Calculated properties

Q: What does ωB97M-V//ωB97X-D3(BJ) give for the gas-phase dissociation GeClBr3 → GeClBr2 + Br (remark: not checked against measurements)?
A: The 0 K bond dissociation energy is 3.01 eV.

Task: estimate the PBE0-D3(BJ)//ωB97X-D3(BJ) result for the dissociation of HfCl3I into HfCl3 and I in the gas phase (remark: not checked against measurements).
Answer: 0 K bond dissociation energy 3.70 eV